First-principles data

Y4Sc3Pd2 (C2/m) by r²SCAN -> maximum sphere-projected spin moment 0.17 μ_B
BaF3 (R-3m) by r²SCAN -> maximum sphere-projected spin moment 0.60 μ_B
FeCo3Si4 (R3) by r²SCAN -> maximum sphere-projected spin moment 0.98 μ_B
Ti5Mn24 (I-43m) by r²SCAN -> maximum sphere-projected spin moment 3.42 μ_B, splitting between spin-up and spin-down bands averaged over the top 1 eV of filled states 0.035 eV, splitting between spin-up and spin-down bands averaged over the bottom 1 eV of empty states 0.027 eV, largest transport spin polarization 19 %
Ca3Fe2Mo2O12 (P1) by r2SCAN+U -> maximum sphere-projected spin moment 3.94 μ_B
Sr8AlRh3O16 (I-42m) by r²SCAN -> maximum sphere-projected spin moment 0.78 μ_B
MnCo5Ga6 (Immm) by r²SCAN -> maximum sphere-projected spin moment 3.36 μ_B
Na2PbPuS4 (P2/m) by r²SCAN -> maximum sphere-projected spin moment 4.10 μ_B